Computed values

Crystal  System  Method  Remark  Shortest bond length Al-Al [Å]  Longest bond length Al-Al [Å]  Bond length Al-W (to the adsorbate) [Å]
bare Al(111) surface  surface Al atom (bonded to 8 Al, and to W of the adsorbate; 0.1 Å below the adsorbate-free surface's top heavy atom) beside the adsorbed product of the step WCl4* → WCl3* + Cl* (earlier: WCl5 dissociates at its bond to Cl), coverage 0.91 per nm²  r2SCAN+rVV10  the product may have lower forms  2.56  3.02  2.56